First-principles data

Q: What does GGA-PBEsol give for anatase hafnium oxide?
A: The E − E(P21/c) is 39.22 meV per atom.